Computed values

* Ti in place of one Si atom 5.3 Å below the Si-terminated ZrSi2(021) surface, axes c < a < b, Ti relaxes off the site: RPBE on rescaled rev-vdW-DF2 geometries (remark: the same calculation in rev-vdW-DF2 missed its lab check on pure metals) E_f(Ti_Si) with respect to solid Ti and Si 1.80 eV
* Rh in place of one Ru atom 0.7 Å below the Ru(10-10) surface: r²SCAN+rVV10 on rescaled rev-vdW-DF2 geometries (remark: the same calculation in rev-vdW-DF2 missed its lab check on pure metals) E_f(Rh_Ru) with respect to solid Rh and Ru -0.14 eV, segregation energy E_seg with respect to the same type of site at a depth of 4.6 Å (negative if this site is favoured) -0.08 eV
* Pd substituting for one Si atom in the top layer of the Co/Si-terminated CoSi(100) surface: RPBE on rescaled rev-vdW-DF2 geometries (remark: the same calculation in rev-vdW-DF2 missed its lab check on pure metals; the clean slab may be magnetic) E_f(Pd_Si) with respect to solid Pd and Si 1.31 eV
* substitutional Ge on the Ti site 4.2 Å below the Si-terminated C49-TiSi2(021) surface, setting with a < c < b: rev-vdW-DF2 (remark: this method missed its lab check on pure metals; the real surface would probably be partly covered by its own adatoms) E_f(Ge_Ti) with respect to solid Ge and Ti 4.68 eV
* Ni in place of one N atom in the top plane of the N-terminated ε-TaN(10-11) surface: r²SCAN+rVV10 on rescaled rev-vdW-DF2 geometries (remark: the same calculation in rev-vdW-DF2 missed its lab check on pure metals) substitution energy (Ni taken from ferromagnetic solid Ni, N returned to gaseous NH3 minus 3/2 H2) 2.52 eV, segregation energy E_seg with respect to the same type of site at a depth of 4.8 Å (negative if this site is favoured) -3.41 eV
* Rh_Al antisite 2.2 Å below the Al/Rh-terminated RhAl(110) surface: BEEF-vdW on rescaled rev-vdW-DF2 geometries (remark: the same calculation in rev-vdW-DF2 missed its lab check on pure metals) E_f(Rh_Al) with respect to solid Rh and Al 2.88 eV, segregation energy E_seg with respect to the same type of site at a depth of 4.3 Å (negative if this site is favoured) -0.07 eV
* W in place of one N atom 2.1 Å below the TiN(100) surface, W relaxes off the site: BEEF-vdW on rescaled rev-vdW-DF2 geometries (remark: the same calculation in rev-vdW-DF2 missed its lab check on pure metals; run without spin, though it may be magnetic; metastable, as a structure with a displaced host atom lies over 1 eV lower) W-for-N substitution energy vs. solid W (W source) and NH3(g) less 3/2 H2 (N sink) 10.98 eV, segregation energy E_seg with respect to the same type of site at a depth of 4.3 Å (negative if this site is favoured) 0.36 eV
* rhodium substituting for a single nickel atom 3.8 Å beneath the nickel-terminated (100) surface of delta-Ni2Si, b < a < c setting: BEEF-vdW on rescaled rev-vdW-DF2 geometries (remark: the same calculation in rev-vdW-DF2 missed its lab check on pure metals; the clean slab may be magnetic) incorporation energy of Rh in place of Ni with respect to crystalline Rh and ferromagnetic crystalline Ni -0.22 eV
* single Sn_Si defect in the first atomic layer of TiSi(210) (Si/Ti termination), cell axes ordered b < c < a: BEEF-vdW on rescaled rev-vdW-DF2 geometries (remark: the same calculation in rev-vdW-DF2 missed its lab check on pure metals; run without spin, though it may be magnetic) energy change on replacing one silicon atom with tin (source: solid α-tin, sink: solid silicon) 0.27 eV, segregation energy E_seg with respect to the same type of site at a depth of 5.0 Å (negative if this site is favoured) -1.88 eV